Computed values

crystal, system, method, remark, result
V_O + S near the interface of a-HfO2 on a-In2O3, 1.0 Å into the a-HfO2 from interface 1, r2SCAN, one site in one model; a lower structure may be missing; not checked against measurements, "passivation reaction energy (negative if exothermic) exchanging atoms with orthorhombic S8 (Fermi level at mid-gap of amorphous In2O3) -0.10 eV; passivation reaction energy (negative if exothermic) from H2S, releasing H2 (Fermi level at mid-gap of amorphous In2O3) 0.18 eV"
Si dangling bond (backed by three N) with added S near the interface of SiO2 on Si3N4, 2.0 Å into the a-Si3N4 from interface 1, HISS, "one site in one model; the site was built around H, so may be tight; a lower structure may be missing; not checked against measurements", "passivation reaction energy (negative if exothermic) exchanging atoms with orthorhombic S8 (Fermi level at mid-gap of amorphous Si3N4) -1.64 eV; passivation reaction energy (negative if exothermic) from H2S, releasing H2 (Fermi level at mid-gap of amorphous Si3N4) -1.14 eV"